Simulation summary

cubic GaAu2 in No. 225 / DFT-PBEsol / elastic constant C44 18.06 GPa / Poisson's ratio (Hill average) 0.461 / longitudinal speed of sound in a polycrystal 3.121 km/s / transverse speed of sound in a polycrystal 0.843 km/s / elastic Debye temperature 108.1 K
tetragonal BiCu2Sr2Sb in No. 115, lattice fixed to that of Ca2Cu2BiSb / SevenNet-0 (machine-learned potential) / elastic constant C44 8.86 GPa / Poisson's ratio (Hill average) 0.381 / longitudinal speed of sound in a polycrystal 3.568 km/s / transverse speed of sound in a polycrystal 1.566 km/s / elastic Debye temperature 181.6 K
hexagonal SnAlTi4 in No. 187 / SevenNet-0 (machine-learned potential) / elastic constant C44 17.36 GPa / Poisson's ratio (Hill average) 0.418 / longitudinal speed of sound in a polycrystal 5.093 km/s / transverse speed of sound in a polycrystal 1.908 km/s / elastic Debye temperature 248.0 K
NaSc2SbO6 in R3 / SevenNet-0 (machine-learned potential) / elastic constant C44 50.98 GPa / Poisson's ratio (Hill average) 0.301 / longitudinal speed of sound in a polycrystal 6.632 km/s / transverse speed of sound in a polycrystal 3.537 km/s / elastic Debye temperature 506.4 K